Calculated properties

Q: What does r²SCAN give for rhombohedral BaP2TeO8 (R32, no. 155)?
A: The 5p orbital population per Ba atom (occupied states) is 6.0, the VBM-referenced center of mass of the occupied Ba 5p partial DOS is -10.75 eV, the 3p orbital population per P atom (occupied states) is 1.1, the VBM-referenced center of mass of the occupied P 3p partial DOS is -5.36 eV, the 5s orbital population per Te atom (occupied states) is 1.8 and the VBM-referenced center of mass of the occupied Te 5s partial DOS is -8.66 eV.

Q: What does r²SCAN give for monoclinic Pd8GeTe2 (C2/m, no. 12)?
A: The 5s orbital population per Te atom (occupied states) is 1.7, the occupied Te 5s band center relative to the Fermi level is -12.83 eV, the 5p orbital population per Te atom (occupied states) is 4.0 and the occupied Te 5p band center relative to the Fermi level is -5.15 eV.

Q: What does r²SCAN give for tetragonal Ti2MnNiPt2Ga2 (P-4m2, no. 115)?
A: The 3d orbital population per Ti atom (occupied states) is 2.9, the occupied Ti 3d band center relative to the Fermi level is -2.51 eV, the 3d orbital population per Mn atom (occupied states) is 5.7, the occupied Mn 3d band center relative to the Fermi level is -2.86 eV, the 3d orbital population per Ni atom (occupied states) is 8.8 and the occupied Ni 3d band center relative to the Fermi level is -2.29 eV.

Task: estimate the r²SCAN result for Sc2Co3Cu (R-3m).
Answer: 3d orbital population per Sc atom (occupied states) 2.0, occupied Sc 3d band center relative to the Fermi level -2.24 eV, 3d orbital population per Co atom (occupied states) 7.8, occupied Co 3d band center relative to the Fermi level -2.55 eV, 3d orbital population per Cu atom (occupied states) 9.7 and occupied Cu 3d band center relative to the Fermi level -3.64 eV

Task: estimate the r²SCAN result for cubic YbNi4Tl (F-43m, no. 216).
Answer: 6s orbital population per Tl atom (occupied states) 1.2, occupied Tl 6s band center relative to the Fermi level -7.55 eV, 6p orbital population per Tl atom (occupied states) 2.2 and occupied Tl 6p band center relative to the Fermi level -3.54 eV

Task: estimate the r²SCAN result for RbSbTeO6 (P312).
Answer: 4p orbital population per Rb atom (occupied states) 6.0, VBM-referenced center of mass of the occupied Rb 4p partial DOS -7.31 eV, 5s orbital population per Sb atom (occupied states) 0.7, VBM-referenced center of mass of the occupied Sb 5s partial DOS -7.41 eV, 5p orbital population per Sb atom (occupied states) 1.1 and VBM-referenced center of mass of the occupied Sb 5p partial DOS -3.90 eV

Q: What does r²SCAN give for orthorhombic Sc2Pd3Ga5 (Cmc21, no. 36)?
A: The 4p orbital population per Ga atom (occupied states) is 2.2 and the occupied Ga 4p band center relative to the Fermi level is -3.26 eV.

Q: What does r2SCAN+rVV10 give for orthorhombic C12H12EuNaO12 (C2221, no. 20)?
A: The 2p orbital population per C atom (occupied states) is 2.4, the VBM-referenced center of mass of the occupied C 2p partial DOS is -4.89 eV, the 2p orbital population per O atom (occupied states) is 4.8 and the VBM-referenced center of mass of the occupied O 2p partial DOS is -3.35 eV.

Q: What does r²SCAN give for monoclinic Y2CuAu (P21/m, no. 11)?
A: The 4d orbital population per Y atom (occupied states) is 2.1, the occupied Y 4d band center relative to the Fermi level is -2.10 eV, the 3d orbital population per Cu atom (occupied states) is 9.7, the occupied Cu 3d band center relative to the Fermi level is -3.18 eV, the 5d orbital population per Au atom (occupied states) is 9.5 and the occupied Au 5d band center relative to the Fermi level is -5.40 eV.

Q: What does r²SCAN give for Ag8SeF6 (R-3)?
A: The 4d orbital population per Ag atom (occupied states) is 9.8, the VBM-referenced center of mass of the occupied Ag 4d partial DOS is -2.72 eV, the 4p orbital population per Se atom (occupied states) is 4.7, the VBM-referenced center of mass of the occupied Se 4p partial DOS is -3.63 eV, the 2p orbital population per F atom (occupied states) is 5.7 and the VBM-referenced center of mass of the occupied F 2p partial DOS is -4.34 eV.

Task: estimate the r2SCAN+rVV10 result for orthorhombic SiSeS (Ima2, no. 46).
Answer: 3p orbital population per Si atom (occupied states) 2.2, 4p orbital population per Se atom (occupied states) 4.4, VBM-referenced center of mass of the occupied Se 4p partial DOS -2.28 eV, 3p orbital population per S atom (occupied states) 4.5 and VBM-referenced center of mass of the occupied S 3p partial DOS -2.87 eV

Q: What does r²SCAN give for NdCoGa (Pnma)?
A: The 4p orbital population per Ga atom (occupied states) is 2.3 and the occupied Ga 4p band center relative to the Fermi level is -2.11 eV.

Q: What does r²SCAN give for La2Cu4Zn5 (Fmmm)?
A: The 3d orbital population per Zn atom (occupied states) is 10 and the occupied Zn 3d band center relative to the Fermi level is -7.43 eV.

Task: estimate the r²SCAN result for rhombohedral Sr3Cu2Ga7 (R-3m, no. 166).
Answer: 3d orbital population per Cu atom (occupied states) 9.7, occupied Cu 3d band center relative to the Fermi level -3.29 eV, 4s orbital population per Ga atom (occupied states) 1.2, occupied Ga 4s band center relative to the Fermi level -6.07 eV, 4p orbital population per Ga atom (occupied states) 2.5 and occupied Ga 4p band center relative to the Fermi level -2.80 eV

Task: estimate the r²SCAN result for orthorhombic Y3AgGa (Cmcm, no. 63).
Answer: 4p orbital population per Ga atom (occupied states) 2.7 and occupied Ga 4p band center relative to the Fermi level -1.74 eV

Q: What does r2SCAN+U give for tetragonal Ba2Cu2AmNbO8 (P4/mmm, no. 123)?
A: The 5f orbital population per Am atom (occupied states) is 6.2, the VBM-referenced center of mass of the occupied Am 5f partial DOS is -0.72 eV, the 4d orbital population per Nb atom (occupied states) is 2.5, the VBM-referenced center of mass of the occupied Nb 4d partial DOS is -5.45 eV, the 2p orbital population per O atom (occupied states) is 5.0 and the VBM-referenced center of mass of the occupied O 2p partial DOS is -3.73 eV.

Task: estimate the r2SCAN+U+rVV10 result for Rb2MnBrCl5 (I4mm).
Answer: 4p orbital population per Rb atom (occupied states) 6.0, VBM-referenced center of mass of the occupied Rb 4p partial DOS -8.76 eV, 3d orbital population per Mn atom (occupied states) 5.1, VBM-referenced center of mass of the occupied Mn 3d partial DOS -4.03 eV, 4p orbital population per Br atom (occupied states) 5.4 and VBM-referenced center of mass of the occupied Br 4p partial DOS -1.33 eV

Q: What does r2SCAN+rVV10 give for Ba2Au (P-3m1)?
A: The 5p orbital population per Ba atom (occupied states) is 6.0, the occupied Ba 5p band center relative to the Fermi level is -14.58 eV, the 5d orbital population per Au atom (occupied states) is 9.8 and the occupied Au 5d band center relative to the Fermi level is -4.98 eV.

Task: estimate the r2SCAN+U result for monoclinic Na2Co2TeO6 (C2/m, no. 12).
Answer: 2p orbital population per O atom (occupied states) 5.1 and VBM-referenced center of mass of the occupied O 2p partial DOS -3.32 eV

Task: estimate the r²SCAN result for SrPtNpO6 (P-31c).
Answer: 5d orbital population per Pt atom (occupied states) 7.5, VBM-referenced center of mass of the occupied Pt 5d partial DOS -3.94 eV, 6d orbital population per Np atom (occupied states) 1.6, VBM-referenced center of mass of the occupied Np 6d partial DOS -4.27 eV, 5f orbital population per Np atom (occupied states) 3.6 and VBM-referenced center of mass of the occupied Np 5f partial DOS -1.70 eV

Task: estimate the r²SCAN result for tetragonal LaPt3Ge (I4mm, no. 107).
Answer: 4s orbital population per Ge atom (occupied states) 1.4, occupied Ge 4s band center relative to the Fermi level -9.81 eV, 4p orbital population per Ge atom (occupied states) 2.7 and occupied Ge 4p band center relative to the Fermi level -4.41 eV

Task: estimate the r²SCAN result for tetragonal TaMo5 (P4/mmm, no. 123).
Answer: 5d orbital population per Ta atom (occupied states) 3.9, occupied Ta 5d band center relative to the Fermi level -2.51 eV, 4d orbital population per Mo atom (occupied states) 5.2 and occupied Mo 4d band center relative to the Fermi level -2.75 eV

Task: estimate the r²SCAN result for orthorhombic Mg2AgGa3 (Fmmm, no. 69).
Answer: 4d orbital population per Ag atom (occupied states) 9.8, occupied Ag 4d band center relative to the Fermi level -5.73 eV, 4s orbital population per Ga atom (occupied states) 1.3, occupied Ga 4s band center relative to the Fermi level -6.65 eV, 4p orbital population per Ga atom (occupied states) 2.7 and occupied Ga 4p band center relative to the Fermi level -3.52 eV

Q: What does r²SCAN give for orthorhombic Sc2SnP (Cmcm, no. 63)?
A: The 3p orbital population per P atom (occupied states) is 4.1 and the occupied P 3p band center relative to the Fermi level is -2.79 eV.

Q: What does r²SCAN give for orthorhombic HfTi12Sn3 (Pmmm, no. 47)?
A: The 5p orbital population per Sn atom (occupied states) is 3.4 and the occupied Sn 5p band center relative to the Fermi level is -3.05 eV.

Task: estimate the r²SCAN result for hexagonal MnFeAs (P-62m, no. 189).
Answer: 4p orbital population per As atom (occupied states) 4.1 and occupied As 4p band center relative to the Fermi level -4.85 eV

Q: What does r²SCAN give for hexagonal Hf2Zn3Al (P63/mmc, no. 194)?
A: The 5d orbital population per Hf atom (occupied states) is 3.5, the occupied Hf 5d band center relative to the Fermi level is -1.83 eV, the 3d orbital population per Zn atom (occupied states) is 9.9, the occupied Zn 3d band center relative to the Fermi level is -7.55 eV, the 3p orbital population per Al atom (occupied states) is 3.1 and the occupied Al 3p band center relative to the Fermi level is -3.40 eV.

Q: What does r2SCAN+rVV10 give for orthorhombic NbRhSe4 (Pmn21, no. 31)?
A: The 4d orbital population per Rh atom (occupied states) is 7.9, the VBM-referenced center of mass of the occupied Rh 4d partial DOS is -3.29 eV, the 4d orbital population per Nb atom (occupied states) is 4.0, the 4p orbital population per Se atom (occupied states) is 4.3 and the VBM-referenced center of mass of the occupied Se 4p partial DOS is -3.29 eV.

Q: What does r²SCAN give for tetragonal MoPt9In2 (P4/mmm, no. 123)?
A: The 5p orbital population per In atom (occupied states) is 2.1 and the occupied In 5p band center relative to the Fermi level is -4.86 eV.

Q: What does r²SCAN give for Rb2U3O8(TeO3)2 (P-1)?
A: The 4p orbital population per Rb atom (occupied states) is 6.0, the VBM-referenced center of mass of the occupied Rb 4p partial DOS is -8.70 eV, the 6d orbital population per U atom (occupied states) is 1.7, the VBM-referenced center of mass of the occupied U 6d partial DOS is -3.35 eV, the 5f orbital population per U atom (occupied states) is 2.5 and the VBM-referenced center of mass of the occupied U 5f partial DOS is -1.87 eV.

Task: estimate the r²SCAN result for AlH2P3O10 (P21/c).
Answer: 3p orbital population per Al atom (occupied states) 0.7, VBM-referenced center of mass of the occupied Al 3p partial DOS -5.21 eV, 1s orbital population per H atom (occupied states) 0.4, VBM-referenced center of mass of the occupied H 1s partial DOS -7.30 eV, 3p orbital population per P atom (occupied states) 1.1 and VBM-referenced center of mass of the occupied P 3p partial DOS -5.58 eV

Task: estimate the r²SCAN result for Sc4AlN2S (P-6m2).
Answer: 3d orbital population per Sc atom (occupied states) 1.6, occupied Sc 3d band center relative to the Fermi level -2.82 eV, 3p orbital population per Al atom (occupied states) 2.4, occupied Al 3p band center relative to the Fermi level -1.88 eV, 2p orbital population per N atom (occupied states) 4.2 and occupied N 2p band center relative to the Fermi level -4.11 eV